DFT results

trigonal HfCs2F6 (P-3m1, No. 164) by r²SCAN -> G-modulus 12 GPa, Young's modulus 32 GPa